## bare NiSi(010), in the setting Pnma, whose b is the shortest axis, surface Ni atom (bonded to 4 Si, and to Mg of the adsorbate; level with the adsorbate-free surface's top heavy atom) beside adsorbed MgCp2 (with a ligand detached from its metal), coverage 0.89 per nm²
r2SCAN+rVV10 results
remark: the thin slab distorts; the surface is metastable, as it has a lower form; partly dissociated, with a bond stretched by over 18%; at best metastable, as a reacted form is lower
minimum Ni–Si bond length: 2.21 Å
max. Ni-Si bond distance: 2.35 Å
nickel–magnesium bond distance to the adsorbate: 2.85 Å